Relaxed structures from a DFT study of these cases:
- N on O's site with added H near the interface of amorphous Al2O3 on amorphous InGaZnO4
- N on O's site near the interface of amorphous Al2O3 on amorphous InGaZnO4

They can include metastable forms and reference structures, such as a clean host or a free molecule. Learned potentials proposed many of the starting structures, and made any amorphous part.

A periodic cell (Al52Ga20HIn20NO157Zn20, charge +2), relaxed in HSE06:
271
Lattice="11 0 0 0 11 0 0 0 25.6374" pbc="T T T"
O 0.289 9.916 0.224
Ga 8.329 3.722 0.306
O 7.597 9.471 0.276
O 5.594 7.154 0.389
In 2.6 3.943 0.472
Zn 6.935 0.242 0.693
Zn 3.587 0.55 0.671
Ga 5.695 5.315 1.022
O 8.945 5.329 1.034
In 3.564 7.505 1.082
O 1.408 7.718 1.122
In 9.444 9.091 1.067
O 5.96 3.279 1.182
In 10.952 6.131 1.153
O 3.848 5.379 1.308
O 3.123 2.224 1.632
O 9.139 2.675 1.62
Zn 0.04 2.886 1.629
O 3.363 9.819 1.59
O 0.446 0.955 1.728
Zn 1.483 9.671 1.82
O 0.926 4.493 2.193
O 5.836 0.324 2.355
O 9.67 7.526 2.518
O 8.817 10.592 2.479
Ga 5.844 2.15 2.576
O 6.375 5.642 2.814
Zn 8.424 5.814 2.888
Ga 10.384 0.314 3.071
O 4.323 7.708 3.066
Ga 2.872 2.032 3.425
Zn 8.876 2.881 3.512
O 0.412 9.731 3.478
In 4.284 9.898 3.47
O 1.071 6.723 3.73
O 7.186 2.087 3.841
O 4.618 2.702 3.88
Zn 4.996 4.719 3.935
Ga 1.376 4.878 3.97
Ga 10.751 7.985 3.954
O 2.934 0.371 4.149
In 7.373 10.935 4.133
O 9.283 4.592 4.231
Zn 2.887 7.137 4.245
In 6.013 7.358 4.331
O 1.672 3.015 4.353
O 6.021 9.412 4.435
O 10.144 1.476 4.479
O 3.228 5.207 4.601
O 7.893 6.96 5.023
Zn 1.619 10.194 5.004
O 2.983 8.84 5.123
Ga 5.69 2.441 5.505
O 6.143 4.248 5.521
O 8.74 10.088 5.491
Zn 0.163 2.949 5.656
O 10.646 8.153 5.754
O 6.52 0.898 5.943
O 0.868 4.892 5.886
In 8.21 5.049 5.905
O 5.082 6.834 6.187
In 9.775 0.552 6.45
In 2.806 4.072 6.408
O 4.136 2.374 6.639
In 8.662 8.27 6.596
Zn 0.269 6.526 6.67
O 0.821 10.745 6.702
In 3.832 8.271 6.937
O 9.749 2.604 7.035
Zn 2.731 0.912 7.109
O 1.519 2.549 7.193
O 9.391 6.302 7.306
O 4.142 10.361 7.348
Zn 5.639 5.372 7.415
O 1.718 7.646 7.579
In 6.291 10.815 7.657
O 7.417 4.456 7.761
O 7.036 8.838 7.829
Ga 0.759 9.245 7.811
O 8.371 0.449 8.079
O 3.977 4.523 8.145
In 8.05 2.567 8.434
O 10.062 8.998 8.54
Ga 4.34 2.643 8.614
O 6.048 1.881 8.689
In 0.223 3.005 8.768
Zn 8.612 5.538 8.928
O 4.175 8.242 9.02
O 3.265 1.089 9.114
O 1.885 9.7 9.289
Ga 3.821 10.128 9.252
O 10.902 1.104 9.524
O 5.901 6 9.483
O 9.416 3.829 9.582
Zn 2.139 7.598 9.578
In 6.265 8.105 9.622
In 9.308 10.896 9.844
O 5.633 10.341 9.89
Zn 1.584 0.458 10.066
O 1.565 3.849 10.091
Ga 9.902 7.884 10.12
Ga 4.393 5.186 10.2
O 8.254 7.02 10.173
O 4.338 3.326 10.42
O 0.377 6.874 10.366
Zn 6.153 1.283 10.569
O 8.123 1.525 10.571
O 3.033 6.374 10.772
O 9.714 9.402 11.17
Ga 2.723 2.936 11.295
Zn 7.021 5.888 11.473
In 9.096 3.029 11.578
In 1.092 5.291 11.609
O 3.379 9.282 11.598
O 2.052 1.285 11.719
O 5.946 8.204 11.883
O 5.138 5.683 12.016
Ga 4.209 7.358 11.974
Zn 5.043 10.233 12.091
O 5.295 1.16 12.229
O 10.876 3.483 12.349
O 8.024 4.571 12.391
O 2.665 4.136 12.665
Ga 9.897 9.387 13.037
Ga 2.267 9.089 13.08
O 10.3 0.227 13.212
Ga 1.03 1.008 13.185
O 0.513 8.421 13.418
Zn 4.328 4.61 13.521
O 3.274 7.588 13.531
O 0.422 5.644 13.579
O 8.484 8.441 13.614
Ga 6.698 8.423 13.735
Ga 6.051 1.802 13.752
O 7.914 2.073 13.753
O 5.935 10.108 13.907
O 5.928 3.627 14.005
O 1.95 10.643 13.998
Al 0.092 3.962 14.101
Al 7.733 4.033 14.077
O 0.791 2.29 14.422
Al 0.602 7.03 14.613
In 9.512 1.317 14.895
O 9.455 3.714 14.86
O 7.509 5.564 15.044
O 5.707 7.546 15.057
O 5.122 1.286 15.331
O 4.165 5.662 15.335
Al 3.773 7.506 15.331
Al 5.014 10.499 15.324
O 3.595 9.408 15.359
O 2.029 6.8 15.602
O 10.269 7.235 15.72
O 3.077 3.379 15.831
Al 2.131 10.336 15.783
Al 5.878 5.802 15.883
O 9.371 10.451 15.914
O 0.722 4.253 15.96
Al 2.495 5.083 16.076
Al 8.647 6.489 16.115
Al 1.456 2.495 16.152
O 2.276 0.944 16.384
Al 4.604 2.711 16.421
O 0.75 9.455 16.435
Al 10.025 8.875 16.534
N 8.088 10.82 16.549
O 10.615 1.925 16.647
O 8.325 8.156 16.612
Al 9.89 3.63 16.717
O 5.777 4.02 16.727
O 5.541 9.949 16.92
O 8.172 2.816 17.112
Al 7.187 9.327 17.122
O 9.034 5.141 17.211
O 3.97 7.583 17.347
O 6.761 6.181 17.428
Al 7.309 4.34 17.593
H 6.011 0.495 17.721
Al 8.141 1.212 17.758
O 2.88 10.126 17.823
O 2.502 5.231 17.859
O 4.301 1.896 17.982
Al 4.323 9.171 17.959
O 1.622 2.597 18.105
Al 2.677 1.016 18.228
Al 1.189 9.541 18.202
O 6.53 0.801 18.485
O 10.403 3.544 18.542
Al 2.835 6.828 18.483
O 10.25 9.093 18.507
Al 10.963 1.823 18.665
Al 1.198 4.309 18.722
O 1.445 7.889 18.705
O 6.851 8.679 18.735
O 0.929 0.207 18.831
O 9.395 0.906 18.926
O 0.156 5.733 19.008
Al 7.236 6.923 18.989
O 7.608 4.521 19.343
Al 9.46 5.025 19.254
O 8.956 6.834 19.311
Al 10.721 7.401 19.336
Al 5.068 1.548 19.586
O 4.635 9.335 19.717
Al 9.517 10.318 19.673
O 3.384 0.805 19.996
O 3.598 6.678 20.093
Al 6.363 9.808 20.079
O 6.13 6.382 20.291
O 1.952 4.223 20.389
O 0.515 1.924 20.469
O 5.959 2.834 20.503
O 8.046 10.13 20.544
Al 0.987 0.213 20.727
Al 6.337 4.616 20.706
O 5.796 0.394 20.831
O 1.955 9.688 20.755
O 9.799 4.719 20.992
Al 3.654 10.233 20.995
O 0.042 7.488 21.072
O 10.459 10.385 21.109
Al 2.989 5.43 21.153
Al 5.01 7.485 21.179
Al 1.343 2.998 21.515
O 6.304 8.76 21.589
O 4.422 4.57 21.73
Al 6.689 1.696 21.791
Al 0.065 5.78 21.839
Al 1.614 8.164 21.774
O 3.606 8.471 21.996
O 8.307 2.384 22.249
O 1.841 6.325 22.154
Al 7.717 9.646 22.22
O 7.224 4.868 22.293
Al 8.902 4.221 22.435
O 1.072 0.427 22.528
O 2.72 2.443 22.529
O 0.506 4.006 22.658
O 3.937 10.958 22.723
Al 4.198 3.304 22.91
Al 10.666 10.245 22.897
O 5.139 6.762 23.022
O 7.131 0.147 23.053
O 5.623 2.263 23.139
O 9.81 5.922 23.143
O 9.146 9.081 23.061
Al 2.526 0.84 23.303
O 0.81 8.86 23.294
Al 6.543 5.842 23.608
Al 4.166 8.134 23.63
Al 5.431 0.002 23.708
Al 9.303 7.447 23.796
Al 8.717 1.706 23.852
O 10.049 0.556 24.171
O 9.354 3.535 24.212
O 7.573 7.208 24.159
Al 0.13 3.94 24.34
O 5.409 9.268 24.258
O 4.108 3.489 24.671
O 2.869 8.043 24.764
O 2.187 0.52 24.958
Al 5.763 2.701 25.031
O 6.588 4.662 24.988
Al 1.067 8.392 25.022
O 7.543 2.009 25.178
O 1.024 5.146 25.233
Al 6.58 8.29 25.166
O 5.25 0.866 25.267
O 0.644 2.582 25.342
O 10.288 7.659 25.254
Al 0.482 0.751 25.49

A periodic cell (Al52Ga20In20O158Zn20), relaxed in r2SCAN:
270
Lattice="11 0 0 0 11 0 0 0 25.6374" pbc="T T T"
O 7.643 9.568 0.197
O 0.368 9.973 0.196
Ga 8.251 3.881 0.446
O 5.575 7.204 0.359
In 2.595 4.003 0.542
Zn 3.742 0.563 0.736
Zn 7.243 0.381 0.867
Ga 5.707 5.385 1.075
O 8.894 5.475 1.13
In 9.473 9.153 1.099
O 6.052 3.334 1.167
In 3.535 7.544 1.157
O 1.385 7.776 1.15
O 3.867 5.425 1.344
In 10.934 6.207 1.252
O 3.192 2.261 1.615
O 9.146 2.736 1.59
O 3.381 9.814 1.557
O 0.475 1.017 1.749
Zn 0.045 2.939 1.723
Zn 1.505 9.714 1.881
O 5.757 0.421 2.189
O 0.973 4.556 2.153
O 8.779 10.774 2.348
Ga 5.789 2.212 2.578
O 9.671 7.631 2.579
O 6.377 5.656 2.835
Zn 8.434 5.948 3.043
Ga 10.38 0.368 3.087
O 4.261 7.71 3.123
Ga 2.832 2.097 3.412
Zn 8.855 2.929 3.516
O 0.402 9.804 3.505
In 4.28 9.919 3.488
O 1.057 6.786 3.731
O 7.172 2.125 3.801
O 4.569 2.795 3.861
Zn 4.959 4.798 3.999
Ga 1.334 4.928 3.985
Ga 10.755 8.064 4.04
O 2.898 0.407 4.056
In 7.379 10.998 4.143
O 1.523 3.033 4.235
O 9.381 4.605 4.225
O 6.121 9.393 4.191
In 6.029 7.361 4.34
Zn 2.864 7.195 4.389
O 10.054 1.506 4.477
O 3.17 5.243 4.637
O 7.945 6.924 4.996
Zn 1.647 10.309 5.063
O 3.018 8.942 5.188
O 8.754 10.076 5.43
Ga 5.579 2.486 5.513
O 6.157 4.26 5.533
Zn 0.075 2.984 5.612
O 6.162 0.791 5.746
O 10.705 8.225 5.847
O 0.791 4.932 5.881
In 8.289 4.995 5.95
O 5.027 6.875 6.163
In 9.716 0.557 6.492
In 2.7 4.224 6.519
O 4.003 2.522 6.598
In 8.633 8.297 6.644
O 0.773 10.798 6.741
Zn 0.269 6.55 6.759
O 9.641 2.666 6.987
In 3.89 8.37 7.038
O 1.403 2.564 7.133
Zn 2.587 0.998 7.238
Zn 5.695 5.479 7.344
O 9.391 6.317 7.305
O 3.949 10.527 7.483
O 1.782 7.636 7.61
In 6.141 10.915 7.613
O 6.809 8.878 7.678
Ga 0.722 9.2 7.73
O 7.372 4.569 7.83
O 8.213 0.514 7.989
O 4.031 4.696 8.19
In 7.966 2.623 8.441
O 5.96 1.926 8.467
Ga 4.345 2.787 8.5
O 10.063 8.865 8.492
In 0.116 2.839 8.754
Zn 8.637 5.637 8.966
O 4.165 8.368 9.13
O 3.169 1.454 9.246
O 1.758 9.79 9.289
Ga 3.615 10.257 9.387
O 9.432 3.915 9.524
O 6.04 6.208 9.586
Zn 2.227 7.627 9.612
In 6.445 8.378 9.727
O 10.327 1.202 9.875
O 1.577 3.777 9.899
O 5.343 10.617 10.033
In 8.543 10.739 10.021
Ga 4.535 5.258 10.117
Ga 10.08 7.949 10.168
O 8.441 7.061 10.312
O 4.547 3.38 10.386
O 0.524 6.835 10.398
Zn 0.669 10.931 10.407
O 7.714 1.791 10.526
Zn 5.79 1.607 10.573
Ga 2.717 2.589 10.842
O 3.133 6.327 10.816
O 10.449 9.47 11.22
In 9.177 2.914 11.365
Zn 7.153 5.845 11.386
O 1.835 1.07 11.528
In 1.273 5.157 11.477
O 3.321 9.237 11.609
Ga 4.266 7.334 12.028
O 5.904 8.327 12
Zn 4.983 10.304 12.04
O 5.27 5.701 12.079
O 5.074 1.24 12.345
O 10.912 3.354 12.264
O 8.09 4.453 12.34
O 2.701 3.752 12.38
Zn 4.411 4.198 12.992
Ga 10.038 9.447 13.022
Ga 1.06 1.124 13.132
Ga 2.253 9.078 13.078
O 10.325 0.327 13.27
O 8.565 8.525 13.508
O 0.643 5.518 13.613
O 3.329 7.608 13.603
O 0.566 8.393 13.604
Ga 6.782 8.579 13.677
Ga 6.022 1.686 13.811
O 7.855 2.048 13.95
Al 0.081 3.89 13.91
O 5.879 3.576 14.03
Al 7.712 3.945 13.978
O 5.973 10.232 13.955
O 1.933 10.691 13.963
O 0.901 2.382 14.465
Al 0.67 6.933 14.648
In 9.543 1.349 14.937
O 9.565 3.703 14.887
O 7.519 5.481 14.955
O 5.871 7.697 15.213
O 5.121 1.235 15.43
O 4.211 5.738 15.421
Al 3.763 7.518 15.384
O 3.559 9.423 15.421
Al 5.037 10.452 15.409
O 2.053 6.78 15.714
O 9.491 10.3 15.693
Al 2.066 10.351 15.697
Al 5.9 5.597 15.784
O 10.313 7.05 15.773
O 3.121 3.373 15.879
O 8.074 10.6 15.981
Al 2.627 5.091 16.14
Al 8.658 6.352 16.061
Al 1.522 2.495 16.193
O 0.813 4.247 16.348
O 2.274 0.913 16.42
Al 4.644 2.665 16.409
O 0.734 9.445 16.444
O 8.324 8.051 16.501
Al 10 8.742 16.528
O 10.607 1.905 16.691
Al 10.115 3.679 16.709
O 5.789 3.998 16.72
Al 6.618 8.218 16.874
O 5.601 9.767 16.926
O 8.886 4.915 17.166
O 6.701 6.279 17.294
O 7.765 2.417 17.424
O 4.018 7.635 17.393
O 7.98 10.497 17.372
Al 7.291 4.061 17.631
O 2.675 5.205 17.943
O 2.873 10.156 17.945
O 4.346 1.909 18.005
Al 4.32 9.239 18.005
O 1.637 2.53 18.185
Al 1.192 9.514 18.201
Al 2.69 0.991 18.253
Al 7.803 0.988 18.32
Al 2.897 6.841 18.492
O 10.286 9.001 18.492
O 10.332 3.474 18.579
Al 1.252 4.294 18.616
Al 10.901 1.778 18.718
O 1.476 7.85 18.677
O 6.676 8.3 18.673
O 0.147 5.68 18.849
O 0.863 0.164 18.887
Al 7.208 6.627 19.045
O 9.355 0.863 19.119
O 8.961 6.732 19.245
O 6.399 0.388 19.33
O 7.46 4.602 19.329
Al 9.491 4.968 19.256
Al 10.746 7.332 19.269
Al 5.055 1.541 19.562
Al 9.599 10.206 19.675
O 4.633 9.341 19.77
Al 6.448 9.583 19.829
O 3.513 0.764 20.066
O 3.587 6.726 20.132
O 1.886 4.258 20.382
O 6.075 6.323 20.385
O 8.11 9.789 20.406
O 0.514 1.911 20.523
O 6.056 2.665 20.585
O 1.903 9.656 20.743
Al 0.941 0.197 20.784
Al 6.222 4.588 20.817
O 9.806 4.733 20.988
O 0.07 7.442 21.004
Al 3.586 10.133 21.029
Al 2.97 5.435 21.124
Al 4.984 7.498 21.197
O 10.424 10.387 21.185
Al 1.311 3.036 21.539
O 6.242 8.793 21.529
O 4.426 4.519 21.622
Al 1.587 8.152 21.804
Al 0.077 5.797 21.854
Al 6.878 1.928 22.029
O 3.57 8.487 22.052
Al 7.688 9.632 22.111
O 1.853 6.315 22.179
O 7.233 4.864 22.319
O 8.502 2.469 22.391
O 2.725 2.505 22.535
Al 8.964 4.347 22.515
O 4.006 0.034 22.611
O 6.878 0.2 22.615
O 1.143 0.39 22.558
O 0.461 4.04 22.695
Al 4.183 3.393 22.968
O 5.111 6.726 23
Al 10.661 10.286 22.978
O 9.773 6.027 23.087
O 9.075 9.186 23.094
O 5.721 2.553 23.169
Al 2.591 0.886 23.314
O 0.752 8.831 23.292
Al 6.552 5.879 23.64
Al 4.161 8.082 23.682
Al 5.415 10.952 23.697
Al 9.286 7.535 23.822
Al 8.973 1.948 24.057
O 7.554 7.268 24.137
O 10.145 0.642 24.214
O 5.422 9.255 24.21
O 9.408 3.72 24.335
Al 0.197 4.034 24.422
O 4.11 3.599 24.699
O 2.846 8.039 24.77
O 2.3 0.586 24.972
Al 5.787 2.744 25.046
O 6.634 4.727 25.008
O 5.229 0.951 25.117
Al 1.063 8.406 25.057
O 7.592 1.998 25.157
O 1.046 5.29 25.236
Al 6.601 8.354 25.208
O 10.277 7.713 25.26
O 0.701 2.645 25.363
Al 0.609 0.802 25.554
